Simulation summary

HSE06 hybrid DFT predicts that Tl3Pu2SnTe6 (C2/m) has a computed band gap Eg of 0.0 eV.

r2SCAN meta-GGA gives IrYAs (P-62m) a computed band gap Eg of 0.0 eV.

GW (G0W0 from r2SCAN) predicts that BiSiSe3 (R-3) has a computed band gap Eg of 1.6 eV.

HSE06 hybrid DFT gives Mn2Ca2O5 (Cm) a computed band gap Eg of 0.0 eV.

HSE06 hybrid DFT gives YTlRb2Cl6 (P21/c) a computed band gap Eg of 5.3 eV.

HSE06 hybrid DFT gives CsLiMgPo2 (I-4m2) a computed band gap Eg of 2.3 eV.

HSE06 hybrid DFT gives AlInFeF6 (C2) a computed band gap Eg of 4.0 eV.

HSE06 hybrid DFT predicts that CuLi2Br3 (Imm2) has a computed band gap Eg of 3.8 eV.